First-principles data

Q: What does r2SCAN give for monoclinic InAlMg5 in C2/m, no. 12 (remark: doubtful: it includes the strain energy of another functional's geometry)?
A: The E_form is -0.05 eV atom⁻¹.

Q: What does r2SCAN give for a (10-10)-oriented surface of trigonal Sn6Cu2Au3Co in P-3m1, no. 164 (thickness t = 3.6 Å) (remark: doubtful: it includes the strain energy of another functional's geometry)?
A: The surface energy per unit area is 0.69 J m⁻².

Q: What does r2SCAN give for TaNbCN in P-6?
A: The DOS within ~0.4 eV of E_F is 0.371 states/eV per atom.

Task: estimate the PBEsol result for the (11-20) surface of YAlO3 in R-3c (10.5 Å film).
Answer: mean nearest-neighbour distance 1.932 Å, slab thickness between the outermost nuclei 9.763 Å and minimum distance between any two atoms 1.817 Å

Q: What does PBE give for a neutral Al vacancy (site 5 of 5) in trigonal ordered W0.5Mo0.5Al5 in P312, no. 149 (pure-element reservoirs, 36-atom supercell) (remark: doubtful: it includes the strain energy of another functional's geometry)?
A: The formation energy is 1.99 eV.

Task: estimate the LDA result for a neutral W vacancy (site 1 of 2) in hexagonal ordered W0.75Mo0.25S2 in P-6m2, no. 187 (pure-element reservoirs, 36-atom supercell) (remark: doubtful: it includes the strain energy of another functional's geometry).
Answer: formation energy 6.03 eV

Q: What does PBE give for a neutral Ge antisite on the Te site in alpha-GeTe (biaxially strained by +1.6% in the (0001) plane, supercell of 32 atoms, germanium-rich) (remark: doubtful: it includes the strain energy of another functional's geometry)?
A: The formation energy is 1.22 eV.

Task: estimate the HSE06@PBE result for a sheet of Janus SnSSe in P3m1 (1 layer) (remark: doubtful).
Answer: IP 6.44 eV

Q: What does rev-vdW-DF2 give for a nanosheet of monoclinic AlAgCl4 in C2/m, no. 12 (2L)?
A: The calculated smallest valence-to-conduction band gap at the same k-point is 3.135 eV.

Task: estimate the PBEsol result for a (111)-oriented surface of cubic OsMg2H6 in Fm-3m, no. 225 (thickness t = 15.3 Å).
Answer: surface energy per unit area 0.55 J m⁻²

Q: What does optB88-vdW give for a (010) film of PdNiSi2 (about 12 Å thick (on the ordered crystal's own axes))?
A: The DOS within ~0.2 eV of E_F is 0.449 states/eV per atom.

Task: estimate the LDA result for the (11-20) surface of TiP in P63/mmc (3.5 Å film).
Answer: work function φ 5.26 eV

Task: estimate the LDA result for a (110)-oriented surface of tetragonal ordered Sc0.5Al0.5N in P4/mmm, no. 123 (thickness t = 4.3 Å).
Answer: IP 3.81 eV

Task: estimate the PET-OMat-S+D3(BJ) (machine-learned potential) result for a nanosheet of monoclinic PtSnS2Se2 in Pm, no. 6 (number of layers: 1).
Answer: cleavage energy 0.47 J m⁻²

Q: What does rVV10 give for a neutral vanadium vacancy in monoclinic SnVTe4 in P2/m, no. 10 (supercell of 24 atoms)?
A: The mean outward NN displacement Δr around the defect is -0.122 Å and the max. displacement of host atoms is 0.630 Å.

Q: What does PW91 give for Hg2PbSn in Cmmm (remark: doubtful: it includes the strain energy of another functional's geometry)?
A: The energy relative to the composition-weighted average of Pb3Sn and Hg3Sn in their C2/m forms is -6.939 meV per atom.

Task: estimate the r2SCAN result for a neutral Si antisite on the Ge site in orthorhombic ordered PtGe0.25Si0.75 in Pmc21, no. 26 (supercell of 32 atoms).
Answer: DOS within ~0.4 eV of E_F 0.244 states/eV per atom

Q: What does r2SCAN give for rhombohedral Ag3NiAl4 in R-3m, no. 166 (remark: doubtful: it includes the strain energy of another functional's geometry)?
A: The energy relative to the composition-weighted average of AlAg and AlNi in their R-3m forms is 57.60 meV per atom.

Q: What does PBEsol give for a Mg dopant on an In site (site 2 of 2) in rhombohedral Al2GaIn2N5 in R3m, no. 160 (1 out of 6)?
A: The substitutional energy is -0.55 eV.

Q: What does PBE give for the (11-20) surface of R8 Ge in R-3 (17.5 Å film, hydrogen-capped) (remark: doubtful)?
A: The work function φ is 4.22 eV.

Task: estimate the r2SCAN result for a Ta dopant on a Nb site (site 1 of 2) in hexagonal VNb2N3 in P-6m2, no. 187 (Ta doping level: 8.33%).
Answer: DOS within ~0.4 eV of E_F 0.166 states/eV per atom

Task: estimate the PBEsol result for rhombohedral Cd2NF in R-3m, no. 166.
Answer: V/N 14.3 Å³ per atom

Task: estimate the HSE03 result for the (001) surface of rutile MnF2 in P42/mnm (9.9 Å film) (remark: not the ground state).
Answer: largest single-site spin moment (m_max) 4.661 Bohr magnetons

Q: What does MACE-MPA-0 (machine-learned potential) give for Zn2GeSiN4 in Pc?
A: The V/N is 11.2 Å³ per atom.